First-principles data

Calculations on PdPtSi4 [R-3m] with PBE yield a ρ_calc of 7.337 g/cm^3, an average nearest-neighbour interatomic distance of 2.519 Å, a lattice parameter a of 4.358 Å, a c of 17.08 Å and an average distance from the Si site to its 8 nearest neighbors of 2.652 Å.

As measured, Ba3GeO5 (tetragonal) has a density of 5.79 g/cm³. With PBE, we obtain for Ba3GeO5 [I4/mcm] a lattice parameter a of 7.410 Å, a c of 11.75 Å, a ρ_calc of 5.813 g/cm^3, an average nearest-neighbour interatomic distance of 2.209 Å, a shortest bond length from Ba to its first coordination sphere of 2.656 Å and a largest Ba–ligand distance in the first coordination shell of 3.085 Å.

With vdW-DF2, we obtain for SnSi3 [P-4m2] a volume of 25.8 Å³ per atom.

With r2SCAN, we obtain for LaSe [Fm-3m] (on the lattice of LaS) a density of states within about 0.2 eV of the Fermi energy of 0.513 states/eV per atom and an average band velocity magnitude at E_F of 7.858 10⁵ m/s.

With rSCAN, we obtain for SbBiO4 [Cmcm] (on the lattice of ReBiO4) a calculated VBM–CBM gap of 2.51 eV.

Calculations on Sn5Si7 [Cm] with PET-MAD-S 1.6 (machine-learned potential) yield a lowest zone-center optical phonon frequency (negative if imaginary) of 54.46 cm⁻¹.

Calculations on MgSb2O5 [Cmcm] with LDA yield a density of states within about 0.4 eV of the Fermi energy of 0.212 states/eV per atom.

Calculations on Ba4FeNiO8 [Pc] with r²SCAN+rVV10 yield a density of states within about 0.4 eV of the Fermi energy of 0.232 states/eV per atom, a degree of spin polarisation around E_F of 87.33 % and a maximum local spin moment of 2.697 μ_B.